{"compound": "tetragonal copper manganese indium telluride (CuMnIn2Te4)", "space_group": "I-42m", "method": "r²SCAN + spin-orbit coupling", "magnetocrystalline anisotropy constant [MJ/m³]": -0.11, "magnetocrystalline energy [meV per magnetic atom]": -0.18}
{"compound": "trigonal ordered Ba0.5Ca0.5Fe2O4", "space_group": "P-31m", "method": "r²SCAN + spin-orbit coupling", "magnetocrystalline anisotropy constant [MJ/m³]": 0.11, "magnetocrystalline energy [meV per magnetic atom]": 0.034}
{"compound": "monoclinic intermetallic Ni2Rh3Pt4", "space_group": "C2/m", "method": "r²SCAN + spin-orbit coupling", "magnetocrystalline anisotropy constant [MJ/m³]": 1.53, "magnetocrystalline energy [meV per magnetic atom]": 0.24, "anisotropy field B_a [T]": 7.4, "magnetic hardness parameter": 2.66, "theoretical (BH)_max [kJ/m³]": 54}
{"compound": "Ru2CrSi", "space_group": "Fm-3m", "method": "r²SCAN + spin-orbit coupling", "magnetocrystalline anisotropy constant [MJ/m³]": 0.049, "magnetocrystalline energy [meV per magnetic atom]": 0.015}
{"compound": "tetragonal manganese iron gold nitride (MnFe2AuN)", "space_group": "P4/mmm", "method": "r²SCAN + spin-orbit coupling", "magnetocrystalline anisotropy constant [MJ/m³]": 2.66, "magnetocrystalline energy [meV per magnetic atom]": 0.33, "anisotropy field B_a [T]": 3.9, "magnetic hardness parameter": 1.05, "theoretical (BH)_max [kJ/m³]": 599}
{"compound": "monoclinic intermetallic VFe4Ir", "space_group": "C2/m", "method": "r²SCAN + spin-orbit coupling", "magnetocrystalline anisotropy constant [MJ/m³]": 3.54, "magnetocrystalline energy [meV per magnetic atom]": 0.33, "anisotropy field B_a [T]": 6.0, "magnetic hardness parameter": 1.43, "theoretical (BH)_max [kJ/m³]": 433}
{"compound": "cubic intermetallic TaFeRhAl", "space_group": "F-43m", "method": "r²SCAN + spin-orbit coupling", "magnetocrystalline anisotropy constant [MJ/m³]": -1.14, "magnetocrystalline energy [meV per magnetic atom]": -0.40}
{"compound": "tetragonal intermetallic V2Co9Al", "space_group": "P4/mmm", "method": "r²SCAN + spin-orbit coupling", "magnetocrystalline anisotropy constant [MJ/m³]": 0.22, "magnetocrystalline energy [meV per magnetic atom]": 0.017, "anisotropy field B_a [T]": 0.80, "magnetic hardness parameter": 0.75, "theoretical (BH)_max [kJ/m³]": 99}
{"compound": "tetragonal intermetallic Fe2NiPd", "space_group": "I4/mmm", "method": "r²SCAN + spin-orbit coupling", "magnetocrystalline anisotropy constant [MJ/m³]": 0.48, "magnetocrystalline energy [meV per magnetic atom]": 0.049, "anisotropy field B_a [T]": 0.73, "magnetic hardness parameter": 0.47, "theoretical (BH)_max [kJ/m³]": 528}
{"compound": "tetragonal cobalt nickel arsenide (CoNi5As)", "space_group": "P4/mmm", "method": "r²SCAN + spin-orbit coupling", "magnetocrystalline anisotropy constant [MJ/m³]": 0.89, "magnetocrystalline energy [meV per magnetic atom]": 0.23}
{"compound": "MnZn6Ga", "space_group": "Amm2", "method": "r²SCAN + spin-orbit coupling", "magnetocrystalline anisotropy constant [MJ/m³]": 0.010, "magnetocrystalline energy [meV per magnetic atom]": 0.0074}
{"compound": "orthorhombic intermetallic YFeAl", "space_group": "Imma", "method": "r²SCAN + spin-orbit coupling", "magnetocrystalline anisotropy constant [MJ/m³]": 0.13, "magnetocrystalline energy [meV per magnetic atom]": 0.046}
{"compound": "hexagonal manganese germanide (Mn5Ge3)", "space_group": "P63/mcm", "observed": "magnetic anisotropy constant = 0.12 MJ/m³ (D8_8, 298 K)", "method": "r²SCAN + spin-orbit coupling", "magnetocrystalline anisotropy constant [MJ/m³]": -0.18, "magnetocrystalline energy [meV per magnetic atom]": -0.025}
{"compound": "tetragonal hafnium vanadium gold carbide (Hf2VAuC)", "space_group": "P4/mmm", "method": "r²SCAN + spin-orbit coupling", "magnetocrystalline anisotropy constant [MJ/m³]": 0.15, "magnetocrystalline energy [meV per magnetic atom]": 0.077}
{"compound": "tetragonal intermetallic NbVNi14", "space_group": "P4/mmm", "method": "r²SCAN + spin-orbit coupling", "magnetocrystalline anisotropy constant [MJ/m³]": 0.15, "magnetocrystalline energy [meV per magnetic atom]": 0.033, "anisotropy field B_a [T]": 1.2, "magnetic hardness parameter": 1.37, "theoretical (BH)_max [kJ/m³]": 20}
{"compound": "trigonal molybdenum chromium gallium carbide (MoCr3Ga2C2)", "space_group": "P3m1", "method": "r²SCAN + spin-orbit coupling", "magnetocrystalline anisotropy constant [MJ/m³]": -0.16, "magnetocrystalline energy [meV per magnetic atom]": -0.032}
{"compound": "monoclinic barium iron fluoride (BaFeF5)", "space_group": "P21/c", "method": "r²SCAN + spin-orbit coupling", "magnetocrystalline anisotropy constant [MJ/m³]": 0.046, "magnetocrystalline energy [meV per magnetic atom]": 0.031}
{"compound": "tetragonal intermetallic TaMn2Ni9", "space_group": "P4/mmm", "method": "r²SCAN + spin-orbit coupling", "magnetocrystalline anisotropy constant [MJ/m³]": -0.089, "magnetocrystalline energy [meV per magnetic atom]": -0.013}
{"compound": "hexagonal iron nickel silicide (FeNiSi)", "space_group": "P-62m", "method": "r²SCAN + spin-orbit coupling", "magnetocrystalline anisotropy constant [MJ/m³]": -0.095, "magnetocrystalline energy [meV per magnetic atom]": -0.020}
{"compound": "CoNi2", "space_group": "I4/mmm", "method": "r²SCAN + spin-orbit coupling", "magnetocrystalline anisotropy constant [MJ/m³]": 1.41, "magnetocrystalline energy [meV per magnetic atom]": 0.093, "anisotropy field B_a [T]": 3.0, "magnetic hardness parameter": 1.13, "theoretical (BH)_max [kJ/m³]": 276}
{"compound": "tetragonal ordered Ni3In0.2Al0.8", "space_group": "P4/mmm", "method": "r²SCAN + spin-orbit coupling", "magnetocrystalline anisotropy constant [MJ/m³]": 0.010, "magnetocrystalline energy [meV per magnetic atom]": 0.0010}
{"compound": "orthorhombic intermetallic LuCoSn", "space_group": "Pnma", "method": "r²SCAN + spin-orbit coupling", "magnetocrystalline anisotropy constant [MJ/m³]": 0.050, "magnetocrystalline energy [meV per magnetic atom]": 0.018}
{"compound": "monoclinic ZnVSi2O6", "space_group": "C2/c", "method": "r²SCAN + spin-orbit coupling", "magnetocrystalline anisotropy constant [MJ/m³]": 0.038, "magnetocrystalline energy [meV per magnetic atom]": 0.026}
{"compound": "Mn(BF4)2", "space_group": "C2/m", "method": "r²SCAN + spin-orbit coupling", "magnetocrystalline anisotropy constant [MJ/m³]": 0.016, "magnetocrystalline energy [meV per magnetic atom]": 0.012}
{"compound": "cubic intermetallic TiNbMoCo", "space_group": "F-43m", "method": "r²SCAN + spin-orbit coupling", "magnetocrystalline anisotropy constant [MJ/m³]": -0.29, "magnetocrystalline energy [meV per magnetic atom]": -0.11}
{"compound": "kagome FeSn", "space_group": "P6/mmm", "method": "r²SCAN + spin-orbit coupling", "magnetocrystalline anisotropy constant [MJ/m³]": -0.57, "magnetocrystalline energy [meV per magnetic atom]": -0.13}
{"compound": "tetragonal lanthanum manganese ruthenium arsenide (LaMnRuAs2)", "space_group": "I-4m2", "method": "r²SCAN + spin-orbit coupling", "magnetocrystalline anisotropy constant [MJ/m³]": 0.56, "magnetocrystalline energy [meV per magnetic atom]": 0.34}
{"compound": "Zr5Fe4Rh", "space_group": "P4/mmm", "method": "r²SCAN + spin-orbit coupling", "magnetocrystalline anisotropy constant [MJ/m³]": 0.020, "magnetocrystalline energy [meV per magnetic atom]": 0.0052}
{"compound": "tetragonal vanadium nickel antimonide (V2Ni9Sb)", "space_group": "P4/mmm", "method": "r²SCAN + spin-orbit coupling", "magnetocrystalline anisotropy constant [MJ/m³]": 0.0032, "magnetocrystalline energy [meV per magnetic atom]": 0.0014}
{"compound": "Zr2FeH5", "space_group": "P4/ncc", "method": "r²SCAN + spin-orbit coupling", "magnetocrystalline anisotropy constant [MJ/m³]": -0.26, "magnetocrystalline energy [meV per magnetic atom]": -0.11}
{"compound": "CrNiRu3", "space_group": "P21/m", "method": "r²SCAN + spin-orbit coupling", "magnetocrystalline anisotropy constant [MJ/m³]": 0.11, "magnetocrystalline energy [meV per magnetic atom]": 0.044}
{"compound": "TaMn2Pt3", "space_group": "P4/mmm", "method": "r²SCAN + spin-orbit coupling", "magnetocrystalline anisotropy constant [MJ/m³]": 1.34, "magnetocrystalline energy [meV per magnetic atom]": 0.38}